1. clean Co(0001) vs. SiOCH modelled as methylated a-SiO2 with 2.8 Si-CH3/nm² and 1.4 OH/nm², initial uptake of tricarbonyl(trimethylenemethane)ruthenium after the inhibitor bis(dimethylamino)dimethylsilane (100 Pa; a full layer wherever it stays), P_prec = 10 Pa: transition-state theory on r2SCAN+rVV10 (no better than guessing on published processes) (remark: this method missed its lab check on sticking probabilities; first steps on ideal surfaces, not a film's selectivity; one patch of a glass that a learned potential made; the slab may have a lower form; this approach missed its lab check on selectivity; uptake on Co(0001) may be too high; uptake on SiOCH may be too high) log10 of the Co(0001)/SiOCH uptake rate ratio at 250 °C 18.5, log10 of the Co(0001)/SiOCH uptake rate ratio at 350 °C 16.2